DFT results

Q: What does GGA-PBEsol give for v_Ti^{0} in cubic TiCr2Mn in F-43m (32 atoms/cell)?
A: The near-Fermi-level density of states (DOS, window half-width ≈ 0.4 eV) is 0.897 states/eV per atom, the spin polarisation of the electronic states near the Fermi level is -0.47 % and the highest spin moment of any atom is 0.300 μ_B.

Task: estimate the MS-PBEl result for a neutral P-on-Al antisite (site 5 of 5) in InAl5N5P in P3m1 (48-atom cell).
Answer: near-Fermi-level density of states (DOS, window half-width ≈ 0.4 eV) 0.057 states/eV per atom

Task: estimate the LDA result for Y2FeCo3Si4 in P-4m2.
Answer: near-Fermi-level density of states (DOS, window half-width ≈ 0.4 eV) 0.622 states/eV per atom

Task: estimate the HSE result for Ru_Sc in AlB2-type ScB2 in P6/mmm (1 of 8 replaced).
Answer: near-Fermi-level density of states (DOS, window half-width ≈ 0.4 eV) 0.154 states/eV per atom

Task: estimate the GGA-PBEsol result for Sb_Si (4-fold site) in tetragonal Ca2MgCu4Si3 in P-4m2 (1 of 12 replaced).
Answer: near-Fermi-level density of states (DOS, window half-width ≈ 0.4 eV) 0.389 states/eV per atom

Q: What does SCAN+rVV10 give for v_N^{0} (site 2 of 4) in triclinic Ga3AlN2Sb2 in P1 (32 atoms/cell)?
A: The near-Fermi-level density of states (DOS, window half-width ≈ 0.4 eV) is 0.205 states/eV per atom.

Q: What does optPBE-vdW give for v_C^{0} in rhombohedral Ti5Al2CN2 in R-3m (40 atoms/cell)?
A: The near-Fermi-level density of states (DOS, window half-width ≈ 0.4 eV) is 0.529 states/eV per atom.

Q: What does optPBE-vdW give for Ge_In in hexagonal Zr5InPb3 in P63/mcm (1 of 4 replaced)?
A: The near-Fermi-level density of states (DOS, window half-width ≈ 0.4 eV) is 0.677 states/eV per atom.

Q: What does HSE give for Zn_Si in orthorhombic Ba2PtSi in Amm2 (1 of 8 replaced)?
A: The near-Fermi-level density of states (DOS, window half-width ≈ 0.4 eV) is 0.489 states/eV per atom.

Task: estimate the r²SCAN result for rhombohedral V2NbTa2C5 in R3m.
Answer: near-Fermi-level density of states (DOS, window half-width ≈ 0.4 eV) 0.433 states/eV per atom

Task: estimate the HSEsol result for Si_Al (4-fold site) in orthorhombic La2Ag4ZnAl3 in C222 (1 of 9 replaced).
Answer: near-Fermi-level density of states (DOS, window half-width ≈ 0.4 eV) 0.506 states/eV per atom

Task: estimate the GGA-PBEsol result for tetragonal Ti6C2O in P42/mnm.
Answer: near-Fermi-level density of states (DOS, window half-width ≈ 0.4 eV) 0.573 states/eV per atom, shear modulus (VRH average) 120.1 GPa, polycrystalline Young's modulus (Hill) 299.9 GPa, C11 315.5 GPa, C12 164.5 GPa and C13 105.1 GPa

Q: What does r²SCAN give for a neutral W-on-Zn antisite in W2Rh3Zn in P4/mmm (24-atom cell)?
A: The near-Fermi-level density of states (DOS, window half-width ≈ 0.4 eV) is 0.456 states/eV per atom.

Q: What does GGA-PBEsol give for v_In^{0} (site 1 of 2) in tetragonal CaIn6Ga in P4/mmm (32 atoms/cell)?
A: The near-Fermi-level density of states (DOS, window half-width ≈ 0.4 eV) is 0.474 states/eV per atom.

Task: estimate the r²SCAN result for As substituting for P (9-fold site) in Mn3Ru3ZnP4 in P-6m2 (1 in 12).
Answer: near-Fermi-level density of states (DOS, window half-width ≈ 0.4 eV) 0.442 states/eV per atom, spin polarisation of the electronic states near the Fermi level -10.01 %, total spin moment m_s of the cell 28.21 μ_B and highest spin moment of any atom 3.239 μ_B

Q: What does HSE give for Cr_Ge in hexagonal Hf5Ge3 in P63/mcm (1 of 12 replaced)?
A: The near-Fermi-level density of states (DOS, window half-width ≈ 0.4 eV) is 0.404 states/eV per atom.

Q: What does GGA-PBEsol give for rhombohedral Hf2Mo3Cr in R-3m?
A: The near-Fermi-level density of states (DOS, window half-width ≈ 0.4 eV) is 0.635 states/eV per atom.

Task: estimate the r²SCAN result for Ag_Ru in orthorhombic Mn4RuCo3 in Pmmm (1 of 4 replaced).
Answer: near-Fermi-level density of states (DOS, window half-width ≈ 0.4 eV) 0.794 states/eV per atom, spin polarisation of the electronic states near the Fermi level 57.62 %, total spin moment m_s of the cell 64.04 μ_B and highest spin moment of any atom 3.262 μ_B

Q: What does LDA+SOC give for P_C (site 1 of 3) in rhombohedral Zr8C5N3 in R-3m (P doping level: 20%)?
A: The near-Fermi-level density of states (DOS, window half-width ≈ 0.4 eV) is 0.280 states/eV per atom.

Q: What does HSEsol give for Mn_V (14-fold site) in tetragonal V8W in I4/mmm (1 of 24 replaced)?
A: The near-Fermi-level density of states (DOS, window half-width ≈ 0.4 eV) is 0.965 states/eV per atom.

Task: estimate the GGA-PBEsol result for Ta_Ti (site 3 of 3) in rhombohedral HfNbTi3C5 in R3m (1 of 12 replaced).
Answer: near-Fermi-level density of states (DOS, window half-width ≈ 0.4 eV) 0.240 states/eV per atom

Task: estimate the GGA-PBEsol result for Ni_Au in L11-ordered AuCu (1 of 16 replaced).
Answer: near-Fermi-level density of states (DOS, window half-width ≈ 0.4 eV) 0.339 states/eV per atom

Q: What does r²SCAN give for H_N (site 2 of 3) in rhombohedral Hf4N3 in R3m (H doping level: 16.7%) (remark: doubtful: the average over energy may be far from the value at the Fermi level itself, and can even change the other way)?
A: The near-Fermi-level density of states (DOS, window half-width ≈ 0.4 eV) is 0.435 states/eV per atom.

Q: What does HSE give for tetragonal Ta2Co5NiAl4 in I4/mmm?
A: The near-Fermi-level density of states (DOS, window half-width ≈ 0.4 eV) is 0.280 states/eV per atom and the enthalpy of mixing ΔH_mix from the P4/mmm end members TaCo3Al2 and TaNi3Al2 is 0.615 meV atom⁻¹.

Q: What does r2SCAN+rVV10 give for Pt3Au in P4/mmm?
A: The near-Fermi-level density of states (DOS, window half-width ≈ 0.4 eV) is 1.180 states/eV per atom.

Task: estimate the GGA-PBEsol result for monoclinic Ni5Pd3B4 in Cm.
Answer: near-Fermi-level density of states (DOS, window half-width ≈ 0.4 eV) 0.465 states/eV per atom

Task: estimate the WC result for trigonal ordered Sn0.25Si0.75 in P3m1.
Answer: near-Fermi-level density of states (DOS, window half-width ≈ 0.4 eV) 0.103 states/eV per atom

Q: What does r²SCAN give for Cr_Hf^{0} in cubic ordered Hf0.5Zr0.5Cr2 in F-43m (24 atoms/cell)?
A: The near-Fermi-level density of states (DOS, window half-width ≈ 0.4 eV) is 0.730 states/eV per atom, the spin polarisation of the electronic states near the Fermi level is -10.11 %, the total spin moment m_s of the cell is 0.199 μ_B and the highest spin moment of any atom is 3.001 μ_B.

Task: estimate the r2SCAN+D3(BJ) result for trigonal Hf3Zr2Se6Te4 in P3m1.
Answer: near-Fermi-level density of states (DOS, window half-width ≈ 0.4 eV) 0.201 states/eV per atom

Q: What does rVV10 give for As_Te in trigonal HfTaSe3Te in P3m1 (1 of 4 replaced)?
A: The near-Fermi-level density of states (DOS, window half-width ≈ 0.4 eV) is 0.376 states/eV per atom.

Task: estimate the GGA-PBEsol result for Sn_Al (site 2 of 5) in tetragonal RuPt2Ni2Al5 in P4mm (Sn doping level: 10%).
Answer: near-Fermi-level density of states (DOS, window half-width ≈ 0.4 eV) 0.393 states/eV per atom

Task: estimate the HSE result for Zn_Au in tetragonal Ba2CaAu in P4/mmm (1 of 8 replaced).
Answer: near-Fermi-level density of states (DOS, window half-width ≈ 0.4 eV) 0.876 states/eV per atom